rev-vdW-DF2 predicts that a vacancy of S in free-standing monolayer GeS (puckered) has a charge state with the lowest formation energy at midgap EF of 0.00 e.
PBEsol (partly with r2SCAN force constants) + T-matrix and Boltzmann transport gives an Y substitutional in Si (1E20 defects/cm3 of charge -1, Y relaxes away from the ideal site, no phonon scattering by carriers, single-mode RTA, 300 K) (remark: the same calculation in r2SCAN missed its lab check on dopants that give free carriers; from a small supercell, whose images affect the defect strongly; rough, as it relaxed to another structure than r2SCAN's; that move may be an artifact of one k-point; rough, as its distortion may be an artifact of one k-point) a ν at 50% cumulative κL of 0.97 THz and a phonon MFP at 50% thermal conductivity accumulation of 2000 nm.
PBEsol on HSE06 geometries predicts that a defect pair of a Ti-on-Hf substitution and an O-site vacancy in m-HfO2 (charge -1, spin 1/2, on the O site with 3 Hf at a mean 2.08 Å, about C1 symmetry, nucleus: Ti with 6 O at 2.04 to 2.41 Å, part of the defect and with the most spin) (remark: not checked against measurements) has a CQ(⁴⁷Ti) of -24.3 MHz.
ωB97M-V/SMD//B3LYP-D4 gives the first transition state in the aqueous cleavage of the B-O bond of B(OH)F-OSi(OH)3 (a cluster model of borosilicate glass) by water (3 further explicit waters, in pure water, associative path; at this point: B-O forms) a Wiberg bond index (WBI) for the B-O bond to the departing group of 0.92, an IAO-derived charge of the boron center of 1.00 e, an IAO charge on the leaving O of -0.88 e and a Wiberg bond index of the forming B–O bond of 0.21.
optB86b-vdW on r2SCAN geometries gives a Mo-on-Ta substitution in Ta2C in P-3m1 (remark: not checked against measurements) a solution energy of Mo relative to bulk Mo and bulk Ta of 0.78 eV.
PBE0-D4//rev-vdW-DF2 gives the sublimation 1/4 Zn4(dmae)4(Et)4(s) → ZnC6H15NO(g) (molecular crystal, space group P21/c, 4 formula units per primitive cell, an ordered model of a disordered crystal) (remark: the same calculation in rev-vdW-DF2 missed its lab check on differences between like compounds) a ΔE_sub (static, no vibrations) of 133.8 kJ mol⁻¹ and a ΔH_sub(298 K) estimated as ΔE_static − 2RT of 128.9 kJ mol⁻¹.
r2SCAN+rVV10 gives the reaction Ru(tmm)(CO)3 → Ru(tmm)(CO)2* + CO (Ru(tmm)(CO)3 = tricarbonyl(trimethylenemethane)ruthenium) on TiN(111) ending in a complete oxygen layer at the would-be nitrogen sites, with every third O atom bonded to H (surface cell area 0.93 nm²) (remark: this method missed its lab check on barriers; a structure isn't fully relaxed; an approximate top, which may be no true saddle) an activation energy from the adsorbed state of 1.82 eV and a ΔETS (vs. separated reactants) of 1.09 eV.
r2SCAN+rVV10 predicts that NH3 adsorbed on bare bixbyite-structured In2O3(111) (undissociated, 0.56 molecules/nm²) has a net charge of the adsorbed species by Bader partitioning of 0.11 e and a vacuum-level change caused by the adsorbate of -0.50 eV.
HSE06 gives an N dangling bond (backed by three Ga) with O in place of the N near the interface of Al2O3 on GaN(0001) (1.3 Å from the Al2O3/N-face GaN(000-1) interface (interface 2), on the GaN side) (remark: one site in one model) a M_tot (spin) for charge state 0 of 0.00 Bohr magnetons, a shortest interatomic distance from the O atom to a bonded neighbour, Ga, charge state 0 of 1.908 Å and a net atomic charge on the O atom from IAO population analysis, charge state 0 of -0.74 e.
RPBE ΔSCF on r2SCAN+rVV10 geometries predicts that a surface W atom (bonded to H and 10 W; level with the adsorbate-free surface's top heavy atom; one of 4 alike) beside reacted H2S (split into S (on W) and 2 × H (on W)) on adsorbate-free W(110) (coverage 0.88 × 10¹⁴ cm⁻²) (remark: its lab check passed, but had no case like this; other products may be lower) has a W 4f7/2 core-electron binding energy (CEBE) from EF on a scale anchored to one measured line of 31.20 eV and a ΔBE(W 4f7/2) vs. the substrate peak of -0.19 eV.
r²SCAN gives the complex of an interstitial O atom and a substitutional P_Al defect in Al in Fm-3m (pair at 2.70 Å in a cell of 108 lattice sites, no bridging host atoms, 3 Al in the first shell of O) a relaxation volume difference ΔΩ_rel (pair minus sum of isolated defects) of 5.9 Å³, a maximum displacement d_max of the host atoms of 0.15 Å, a q_Bader(O) of -1.75 e, a closest O-Al contact of 1.79 Å, a q_Bader(P) of -2.03 e and a closest P-Al contact of 2.44 Å.
r²SCAN predicts that a Cr interstitial defect in rutile TiO2 in P4_2/mnm has a Bader charge of the Cr atom in charge state +6 of 2.25 e, a Bader charge of the Cr atom in charge state +4 of 2.03 e, a Bader charge of the Cr atom in charge state +3 of 1.81 e and a Bader charge of the Cr atom in charge state +2 of 1.73 e.
HSE06 on r2SCAN+rVV10 geometries gives an unsupported (100) nanosheet comprising 8 cationic layers of c-ZrO2 (Fm-3m) (adsorbates: none, symmetry: constrained) (remark: not checked against measurements; keeps its phase only while its symmetry is held; the k-mesh can miss a band edge) an ionisation energy I (mean of top and bottom faces) of 7.68 eV, an electron affinity referenced to the mean vacuum level of the two surfaces of 3.90 eV and a calculated bandgap (counting any surface states) of 3.77 eV.
r²SCAN gives an In atom (bonded to 5 O; 3.69 Å from the defect) at an O vacancy (charge +2; the missing O was bonded to 3 In and 1 Zn; nearest metals In at 2.3 Å, In at 2.3 Å, Zn at 2.6 Å, In at 2.6 Å and In at 3.7 Å) in amorphous indium gallium zinc oxide with an atomic ratio of In:Ga:Zn = 5:1:3 (remark: not checked against measurements; a learned potential made the glass; without the cell's charged background, about 0.2 eV higher per unit of positive charge; with the core hole its sign may differ) an initial-state In 1s core-level binding energy shift relative to the In average in the defect-free film of -0.13 eV and a ΔEB(In 1s, initial state) with respect to the same site in the defect-free cell of 0.20 eV.
transition-state theory on rev-vdW-DF2//r2SCAN+rVV10 gives the reaction EtI → I* + C2H5* (EtI = iodoethane) on clean copper (111) surface (surface cell area 0.88 nm², p = 10 Pa) (remark: this method missed its lab check on sticking probabilities; the product can fall back, so it assumes a further step that takes 1 s) a log10 of the net turnover frequency in s⁻¹ at 150 °C, neglecting competing reactions of 2.9, a log10 of the net turnover frequency in s⁻¹ at 250 °C, neglecting competing reactions of 0.0, a log10 of the net turnover frequency in s⁻¹ at 350 °C, neglecting competing reactions of -1.9 and a log10 of the net turnover frequency in s⁻¹ at 450 °C, neglecting competing reactions of -3.3.
LC-ωPBE-D3(BJ)/SMD//B3LYP-D4 with no outer waters and a literature proton hydration energy predicts that the solution-phase equilibrium [VOF2(H2O)3]⁺ ⇄ [VOF2(OH)(H2O)2] + H⁺ (solvent: water) (remark: the same calculation in ωB97M-V/SMD missed its lab check; the method's mean absolute error on like measurements is 4.1 log units) has a dissociation constant (pKa, 25 °C) of -8.5.
PBE0-D3(BJ)//ωB97X-D3(BJ) predicts that the gas-phase silylation NiCl2 + SiH4 → Ni(SiH3)Cl + HCl (remark: not checked against measurements) has an enthalpy change of the reaction at 298 K of 114.5 kJ mol⁻¹.
harmonic transition-state theory on optB88-vdW//rev-vdW-DF2 predicts that splitting of chemisorbed SiH3 into adsorbed SiH2 and a hydrogen adatom on Si-terminated CoSi2(111) (remark: the same calculation in rev-vdW-DF2 missed its lab check on barriers) has a log10 of the rate constant of the forward reaction in s⁻¹ at 200 °C of 9.3, a log10 of the rate constant of the forward reaction in s⁻¹ at 300 °C of 9.8, a log10 of the rate constant of the forward reaction in s⁻¹ at 400 °C of 10.2 and a log10 of the reverse rate coefficient in s⁻¹ per surface site at 300 °C, for unit coverages of the reacting species of 8.2.
r2SCAN on HSE06 geometries gives an As-on-Al substitution in AlN (charge +1, spin 1/2, about Cs symmetry, nucleus: Al with 4 N at 1.88 to 1.90 Å, 7.71 Å from the atom with the most spin, mean of 2 alike) (remark: this charge is never the stable one; rough, as it's sensitive to the k-mesh; the isotropic part lacks core polarization) a ²⁷Al Fermi contact coupling A_iso of 6.47 MHz and a b(²⁷Al) = (A∥ − A_iso)/2 of 0.31 MHz.
r²SCAN gives a Ga atom (bonded to 4 O; 3.47 Å from the defect) at interstitial H (charge -1; as H on metal; nearest metals Ga at 1.7 Å, Ga at 2.0 Å, Zn at 2.9 Å, Ga at 2.9 Å and Ga at 3.4 Å) in a-InGaZnO4 at a low density of 5.53 g/cm³ (remark: such values missed their lab check; a learned potential made the glass; usually not the lowest form at this charge; includes a lasting rearrangement of the glass) a nuclear quadrupole coupling constant C_Q of ⁷¹Ga of 8.5 MHz and an EFG asymmetry parameter η of 0.54.
r2SCAN+rVV10 gives vacancy-compensated Ba-doped ZrO2 (monoclinic, P21/c) with 6.25% Ba on cation sites and 3.12% vacancies on O sites (coherent with the (111) plane of the polar phase at +2% biaxial strain, in its own most stable orientation, one SQS supercell (Zr30Ba2O62)) (remark: not checked against measurements) a smallest of the three pseudocubic lattice parameters of 4.998 Å, a bpc (apc ≤ bpc ≤ cpc) of 5.189 Å and a maximum pseudocubic lattice parameter of 5.364 Å.
B3LYP-D4/C-PCM predicts that the third intermediate in the aqueous cleavage of the Si-O bond of Si(OSiH3)2F-OSiH3 (a cluster model of SiO2) by NH3 (3 further explicit waters, etchant at 1 mol/L, associative path; at this point: adduct) has a distance between the central Si and the leaving O of 1.718 Å, a d(Si–N) of the new bond of 1.963 Å and an angle subtended at the central atom by the added group and the leaving group of 88 degrees.
r2SCAN + transition-state theory with a kT/h prefactor predicts that an O₂Ge≡Ge• centre near the GeO2/Ge(001) interface, model 2 (1.1 Å into the amorphous GeO2 from interface 1, total charge +1, reaction: Ge-H + H on an anion → bare Ge + H2) (remark: one path at one site in one model; the bonds that change differ from those named; not checked against measurements) has a log10 of the ZPE-corrected forward rate constant in s⁻¹ at 125 °C of -3.4, a log10 of the ZPE-corrected forward rate constant in s⁻¹ at 400 °C of 3.5, a log10 kr (s⁻¹, ZPE-corrected, T = 125 °C) of 6.4 and a log10 kr (s⁻¹, ZPE-corrected, T = 400 °C) of 9.3.
harmonic transition-state theory on RPBE//rev-vdW-DF2 gives the surface step Al(C2H5)2* + CuCl* → Al(C2H5)2Cl* + Cu* on the aluminum-terminated (001) face of θ-CuAl2 a log10 k_fwd (s⁻¹ per site, unit coverages) at 200 °C of 7.1, a log10 k_fwd (s⁻¹ per site, unit coverages) at 300 °C of 8.0 and a log10 k_fwd (s⁻¹ per site, unit coverages) at 400 °C of 8.7.
r2SCAN with semicore states gives an O atom (bonded to 1 In, 1 Ga and 1 Zn at 1.82 to 2.18 Å) in amorphous In-Ga-Zn oxide (In:Ga:Zn = 2:1:1) (defect-free, quenched sample 1) (remark: such values missed their lab check; a learned potential made the glass) a ¹⁷O C_Q of 4.86 MHz.
HSE06 on r2SCAN+rVV10 geometries gives a 5-layer stack of WS2 in AbA CaC AbA CaC AcA stacking (stacking written from the bottom layer up, anion sites capitalized) (remark: not checked against measurements) a calculated bandgap of 1.70 eV.
ωB97M-V//ωB97X-D3(BJ) gives gaseous Rh(acac)(cod)⁻ (anion of: (acetylacetonato)(1,5-cyclooctadiene)rhodium) (remark: the ion is at best metastable) a multiplicity of the electronic ground state of 2.
ωB97M-V/C-PCM//B3LYP-D4 predicts that the aqueous reaction HF + Si(OH)3(OP(O)(OH)2) → H3PO4 + SiF(OH)3 (undissociated molecules at 1 mol/L in pure water, no explicit solvent) (remark: checked against only a few measurements) has a ΔG_rxn at 25 °C of -37.4 kJ mol⁻¹.
CCSD(T) with measured sublimation enthalpies predicts that the reaction Rh(cod)Cp(g) + 13 HCOOH(g) → Rh(s) + 26 CO(g) + 43/2 H2(g) (cod: 1,5-cyclooctadiene) has a ΔHr at 298 K of 18.47 eV.
ωB97M-V//ωB97X-D3(BJ) gives the gas-phase ion-pair formation e⁻ + SiMeI2 → SiI2⁻ + CH3⁺ + e⁻ (remark: not checked against measurements) a thermochemical threshold at 0 K of 10.07 eV.
HSE06 on r2SCAN+rVV10 geometries gives Pca2_1 HfO2:(Al,Ti) with 6.25% Al and 3.12% Ti on the cation sublattice and 1.56% charge-compensating V_O on the O sublattice (zero stress, single Hf29Al2TiO63 SQS, homogeneous polarization switching via the tetragonal phase) (remark: the tetragonal structure is distorted) a calculated bandgap (at the transition state) of 4.80 eV.
BEEF-vdW on rescaled rev-vdW-DF2 geometries gives one bromine atom incorporated on the aluminum sublattice of Al3Sc at 2.5 Å below the Al/Sc-terminated (111) face (remark: the same calculation in rev-vdW-DF2 missed its lab check on pure metals; metastable, as the impurity lies over 1 eV lower away from the site) a reaction energy for substituting Br for Al, consuming HBr(g) and yielding ½ H2(g) and Al(s) of 1.59 eV and a segregation energy relative to the equivalent site 4.9 Å below the surface (negative if this site is favored) of -0.39 eV.